Calculated properties

Compound & Space group & System & Functional & Remark & Result \\
\hline
CoSi2 & Fm-3m & added Pt atom, having taken the site of one Co, which it pushed off & LAK + defect scattering theory & not checked against measurements; less reliable, as a host atom has left its site; probably only metastable against splitting into two defects & residual resistivity in the dilute limit 8.73 μΩ cm per at.% \\
4H-SiC & - & pair made of substitutional Mg on the Si site and substitutional Ti on the Si site, 4H polytype, charge -1, C1 symmetry, local vibrational mode: the 3rd highest of 4, mostly of atoms other than the defect's Mg, in a phonon gap & PBEsol at r2SCAN's lattice & its lab check passed, but had no case like this & harmonic wavenumber 660 cm-1 \\
Ti(CH$_{3}$)Cl$_{3}$* + H* → Ti(CH$_{3}$)Cl$_{2}$* + HCl* reaction on the (131) facet of C54-phase TiSi$_{2}$ (Si/Ti-terminated, a < b < c) & - & - & harmonic transition-state theory on rev-vdW-DF2 & this method missed its lab check on barriers; the path's real top is probably higher; probably too high; only an estimate, as no saddle converged; a reactant or product has no intact minimum & log10 of the forward rate constant in s⁻¹ (200 °C, per site at unit coverages) -8.6; log10 of the forward rate constant in s⁻¹ (300 °C, per site at unit coverages) -4.5; log10 of the forward rate constant in s⁻¹ (400 °C, per site at unit coverages) -1.6 \\
the reaction Al(CH3CH(CH2)CH3)2I* → Al(CH3CH(CH2)CH3)I* + CH3CH(CH2)CH3* on Al/Cu-terminated η2-CuAl(001) (axes b < c < a) & - & - & harmonic transition-state theory on rev-vdW-DF2 & this method missed its lab check on barriers; no saddle was found on the path & log10 of the forward rate constant in s⁻¹ (200 °C) 12.6; log10 of the forward rate constant in s⁻¹ (300 °C) 12.8; log10 of the forward rate constant in s⁻¹ (400 °C) 12.9; log10 of the backward rate constant in s⁻¹ (300 °C, per site at unit coverages) 10.3; log10 of the reaction probability per collision from the gas (300 °C) 0.0 \\
cleavage of the Ta–O bond by HF in water for the TaO(OH)$_{2}$-OTaO(OH)$_{2}$ cluster model of Ta$_{2}$O$_{5}$ & - & 2 extra explicit H2O, [etchant] = 1 M, incoming ligand coordinates to the metal first & r2SCAN-D4/SMD//B3LYP-D4 & this method missed its lab check; the change with temperature is unreliable; the vibrations don't confirm a saddle; the metal has fewer neighbors than in many solids, so may react far more easily than its film; the metal may hold too few waters; ωB97M-V's barriers on metals are below measured ones; forms with a further bridge, which can be much lower, were left out & log10 of the Eyring rate per bond in s⁻¹ (80 °C, 1 mol/L of etchant) 3.1 \\
clean Al(111) & - & ordered monolayer of the thiol C8H18S (R-SH → RS* + ½ H2, R = octyl) & BEEF-vdW on rev-vdW-DF2 geometries & this kind of calculation missed its lab check & packing density with the lowest energy per molecule (out of 3.63, 4.15 and 4.84) 3.63 molecules/nm² \\
•N=Si2 center near the interface of Si$_{2}$N$_{2}$O on Si(001) & - & 3.2 Å into the amorphous Si2N2O from interface 2, total charge 0, reaction: N• + H2 → N-H + H & DFT-HSE06 & one path at one site in one model; not checked against measurements & reaction energy from separated reactants to separated products -0.60 eV \\
Si(111), with one Br on each top Si atom & - & etch step (*Si)3SiBr + MeOH(g) → (*Si)3Si(OCH3) + HBr(g) (MeOH replacing Br), 1.15 nm² cell & transition-state theory on HSE06-D3(BJ)//r2SCAN+rVV10 with a ωB97M-V cluster correction & r2SCAN+rVV10 missed its lab check on barriers & log10 of the rate of crossing the barrier in s⁻¹ (from the gas at 1 Torr, per free site, 25 °C) -40.3; log10 of the rate of crossing the barrier in s⁻¹ (from the gas at 1 Torr, per free site, 250 °C) -23.1; log10 of the rate of crossing the barrier in s⁻¹ (from the gas at 1 Torr, per free site, 600 °C) -13.9; log10 of the rate constant of crossing the barrier in s⁻¹ (from the adsorbed state, 25 °C) -33.8; log10 of the rate constant of crossing the barrier in s⁻¹ (from the adsorbed state, 250 °C) -15.4 \\
interstitially incorporated Ag in amorphous Al$_{3}$O$_{3}$N & - & mean over the most stable site of each cell & DD-PBE0 on r2SCAN geometries & not checked against measurements; a learned potential made the glass; charge or spin leaves the guest in some cells & transition level above valence band (+2/+1) 1.60 eV \\
β-Si3N4(10-10) with 4.5 NH2 and 4.5 NH per nm² & - & band of the antisymmetric N-H stretch of hydrogen-bonded NH2 bonded to Si (4 modes per cell) at the reacting site before the step N-H* + Hf(NMe2)4 → N-Hf(NMe2)3* + HNMe2, 1.3 nm² cell & r2SCAN+rVV10 & such values missed their lab check in r2SCAN+rVV10; rough for a hydrogen-bonded group & anharmonic wavenumber (Morse estimate) 3371 cm-1 \\
AlSc & Pm$\bar{3}$m & V_Sc–B complex, 4 Al and 3 Sc around B, counting Sc vacancy formation relative to pure Sc, B chemical potential set by its α-rhombohedral phase & r2SCAN+rVV10 on rescaled r2SCAN geometries & not checked against measurements; a site further from the vacancy may bind it more & solution energy (without zero-point energy) 2.71 eV \\
calcium and tantalum co-doped tetragonal-phase HfO$_{2}$ (P42/nmc), at 6.25% and 12.5% of cation sites, respectively & - & stress-free, Hf$_{26}$Ta$_{4}$Ca$_{2}$O$_{64}$ SQS supercell, one configuration & r2SCAN+rVV10 & this method missed its lab check; the tetragonal cell is distorted, and is tetragonal only on average & energy relative to the polar Pca21 phase 48.3 meV per formula unit \\
wurtzite AlN & - & pair made of substitutional Sc on the Al site and the N vacancy, charge -1, spin 1, about Cs symmetry, nucleus: Al with 4 N at 1.89 to 1.90 Å, 4.84 Å from the atom with the most spin & PBEsol on HSE06 geometries & - & quadrupole coupling eQVzz/h of ²⁷Al 1.84 MHz; net spin on the atom (in its Voronoi cell) 0.009 electrons \\
α-cristobalite SiO$_{2}$(101) surface with 4.9 single silanol groups per nm² & - & band of the symmetric Si-C stretch of CH3 bonded to Si (one mode per cell) at the reacting site after the step O-H* + SiMe3(NMe2) → O-SiMe3* + HNMe2, lateral cell size 1.6 nm² & r2SCAN+rVV10 & not checked against measurements; the product may have lower forms; less sure, as it couples to atoms that were held & infrared intensity (per cell, field normal to the surface) 4.8 km/mol \\
Ga replacing As near the interface between pseudomorphic Al$_{0.25}$Ga$_{0.75}$As and the GaAs(001) substrate & - & 0.9 Å into the GaAs from interface 1, site bonded to 4 Ga & HISS & one site in one model; not converged with the cell's size; the same calculation in HSE06 missed its lab check & transition level above valence band of GaAs (+1/0) 0.19 eV; transition level above valence band of GaAs (0/-1) 0.46 eV; transition level above valence band of GaAs (-1/-2) 0.90 eV \\
CNH(ads) on Ni$_{2}$Al$_{3}$(10$\bar{1}$1) with Al termination & - & - & rev-vdW-DF2 & - & shortest bond from adsorbate C to surface Al 1.94 Å; shortest bond from adsorbate N to surface Al 1.94 Å; C-N bond length within the adsorbate 1.48 Å; N-H bond length within the adsorbate 1.02 Å \\
Nb$_{4}$N$_{3}$ & I4/mmm & Os impurity, rich limits from the elemental reference phases or the onset of spontaneous vacancy formation, neglecting secondary compound phases & DFT-r2SCAN & this method missed its lab check & equilibrium activation energy of diffusion by Nb vacancies, from its most stable site (Nb-rich) 4.68 eV; equilibrium activation energy of diffusion by Nb vacancies, from its most stable site (N-rich) 3.06 eV \\
adsorbate-free Si$_{0.75}$Ge$_{0.25}$(001)-2×1 & - & band of the antisymmetric Ge-H stretch of GeH3 bonded to Si (one mode per cell) at the reacting site after the step GeH4(g) → GeH3* + H* (at the two atoms of one dimer (bare Si and bare Si)), lateral cell size 2.4 nm² & r2SCAN+rVV10 & not checked against measurements; the product may have lower forms & infrared intensity (per cell, field normal to the surface) 0.1 km/mol \\
Ge(001)-(2×1):H & - & reaction SiH3CH3(g) + H* → SiH2CH3* + H2(g) (exchange with a surface group; the two bonds swap partners) at a surface Sn atom next to Ge, 2.56 nm² slab cell & r2SCAN+rVV10 & not checked against measurements; a lower path may exist & activation barrier (from the adsorbed state) 2.08 eV; transition-state energy (relative to the separated reactants) 1.83 eV; reverse barrier (from the adsorbed products) 2.24 eV; overall barrier (largest rise from any state to a later one, desorption included) 2.08 eV \\
Ga$_{2}$O$_{3}$ (amorphous) & - & Ga atom (neighbours O at 1.81, 1.87 and 1.90 Å; H at 1.59 Å; nearest metal Ga at 3.12 Å; 1.59 Å from the defect) at an O vacancy holding one H (charge +1; as H on metal; the missing O was bonded to 3 Ga; nearest metals Ga at 2.0 Å, Ga at 2.0 Å, Ga at 2.2 Å, Ga at 3.1 Å and Ga at 3.3 Å) & DFT-r2SCAN & not checked against measurements; a learned potential made the glass; without the cell's charged background, about 0.2 eV higher per unit of positive charge; with the core hole its sign may differ & initial-state Ga 1s binding-energy shift (relative to its element's mean in the defect-free film) 0.19 eV; initial-state Ga 1s binding-energy shift (relative to the same atom without the defect) 0.19 eV \\
rutile TiO$_{2}$ & P4$_{2}$/mnm & O vacancy, net magnetization 1 μB (q = +1), 2 μB (q = 0) & DFT-HSE06 & depends on the cell's size; such values missed their lab check & relaxation energy (charge +1, from the geometry of charge 0) 0.92 eV; Huang Rhys factor (charge +1, from the geometry of charge 0) 21; effective phonon energy (charge +1, along the +1/0 configuration coordinate) 36 meV; effective phonon energy (charge 0, along the +1/0 configuration coordinate) 33 meV \\
amorphous InGaZnO_x (In/Ga/Zn molar ratio 1/4/1) & - & O atom (bonded to 1 In, 1 Ga and 1 Zn; 2.76 Å from the defect) at interstitial H (charge +1; as a hydroxyl; nearest metals Ga at 2.4 Å, Ga at 2.4 Å, Ga at 2.8 Å, Zn at 3.0 Å and Ga at 3.1 Å) & LAK on r2SCAN geometries & such values missed their lab check; a learned potential made the glass & quadrupole coupling C_Q of ¹⁷O 3.97 MHz \\
F$_{2}$ + bare rutile SnO$_{2}$(110) system & - & coverage 0.78 per nm², reacted: split into 2 × F (on Sn), 1 F-F bond opened & r2SCAN+rVV10 & not checked against measurements; depends on the slab's thickness & reactive adsorption energy from the gas (negative if exothermic) -4.44 eV \\
F_i in an Ru(0001)/a-Al$_{2}$O$_{3}$/Ru(0001) stack & - & 3.5 Å deep in the electrode from interface 2, areal density 10.5×10¹³ cm⁻² & DFT-HSE06 & one site in one model; run without spin; only its sign was checked against measurements & shift of the electron barrier (positive if the effective work function rises) -0.06 eV \\